Calculated properties

Crystal  System  Functional  Result
Si(110), with one H on each top Si atom, then modified (added HCl: 2.4 per nm²)  recoil ejection of SiHCl2 from the surface, kick along the outward normal to the group SiHCl2 as a whole, which has 1 Si-Si bond to the surface and whose Si lies 1.19 Å below the highest atom, 1.25 nm² cell at 0 K, one trajectory after a recoil of 6.352 eV  r2SCAN molecular dynamics  angle of its flight from the normal (as the SiHCl2(SiH2) comes clear) 33 degrees; kinetic energy of its lateral motion (as the SiHCl2(SiH2) comes clear) 0.05 eV; kinetic energy of its rotation and vibration (as the SiHCl2(SiH2) comes clear) 0.41 eV; kinetic energy of the slab (as the SiHCl2(SiH2) comes clear) 0.62 eV; largest displacement in the slab (as the SiHCl2(SiH2) comes clear) 0.95 Å
HCl-modified monoclinic HfO2(-111) (0.8 HCl/nm², starting from the bare surface)  recoil ejection of HfCl from the surface, one trajectory at a recoil energy of 22.91 eV, collective outward-normal kick to HfCl including bridging ligands, 6 Hf-O and 2 Cl-Hf surface bonds, Hf 1.82 Å below the highest atom, 1.31 nm² cell, 0 K  r2SCAN molecular dynamics  angle of its flight from the normal (as the HfClO2 comes clear) 34 degrees; kinetic energy of its lateral motion (as the HfClO2 comes clear) 0.85 eV; kinetic energy of its rotation and vibration (as the HfClO2 comes clear) 2.97 eV; kinetic energy of the slab (as the HfClO2 comes clear) 2.13 eV; largest displacement in the slab (as the HfClO2 comes clear) 0.81 Å
H-modified W(110) (4.7 H nm⁻² added to the bare surface)  recoil ejection of WH from the surface, outward-normal kick to the whole WH group incl. shared ligands, 10 W-W, 1 W-H and 2 H-W bonds to the surface, W 1.11 Å below the highest atom, 0.85 nm² cell, 0 K, single trajectory at 11.4 eV recoil  r2SCAN molecular dynamics  angle of its flight from the normal (as the W comes clear) 29 degrees; kinetic energy of its lateral motion (as the W comes clear) 0.15 eV; kinetic energy of the slab (as the W comes clear) 0.47 eV; largest displacement in the slab (as the W comes clear) 0.36 Å
hexagonal (wurtzite) ZnO(10-10), starting from the bare surface, with 2 F in place of O at 0.7 per nm²  recoil ejection of Zn from the surface, kick along the outward normal to Zn, 2 Zn-O and 2 Zn-F bonds to the surface, 1.36 Å below the highest atom, 1.34 nm² cell at 0 K, one trajectory at 9.324 eV recoil  r2SCAN molecular dynamics  angle of its flight from the normal (as the ZnF comes clear) 15 degrees; kinetic energy of its lateral motion (as the ZnF comes clear) 0.05 eV; kinetic energy of its rotation and vibration (as the ZnF comes clear) 1.13 eV; kinetic energy of the slab (as the ZnF comes clear) 1.13 eV; largest displacement in the slab (as the ZnF comes clear) 1.05 Å
initially bare monoclinic ZrO2(-111), then modified (O replaced by 2 Cl: 3.0 per nm²)  recoil ejection of ZrCl from the surface, kick along the outward normal to the group ZrCl as a whole with ligands that it shared with its neighbours, which has 4 Zr-O, 1 Zr-Cl and 1 Cl-Zr bonds to the surface and whose Zr lies 2.35 Å below the highest atom, 1.33 nm² cell at 0 K, one trajectory after a recoil of 21.91 eV  r2SCAN molecular dynamics  angle of its flight from the normal (as the ZrClO2 comes clear) 41 degrees; kinetic energy of its lateral motion (as the ZrClO2 comes clear) 0.58 eV; kinetic energy of its rotation and vibration (as the ZrClO2 comes clear) 1.38 eV; kinetic energy of the slab (as the ZrClO2 comes clear) 4.22 eV; largest displacement in the slab (as the ZrClO2 comes clear) 0.64 Å
O-modified Ru(0001) (1.3 O nm⁻² added to the bare surface)  recoil ejection of RuO from the surface, recoil of 10.3 eV along the outward normal given to the entire RuO group with the ligands it shares with neighbours, 9 Ru–Ru and 2 O–Ru surface bonds, Ru 1.09 Å beneath the top atom, cell area 0.76 nm², 0 K, one trajectory  r2SCAN molecular dynamics  angle of its flight from the normal (as the Ru comes clear) 17 degrees; kinetic energy of its lateral motion (as the Ru comes clear) 0.07 eV; kinetic energy of the slab (as the Ru comes clear) 0.47 eV; largest displacement in the slab (as the Ru comes clear) 0.61 Å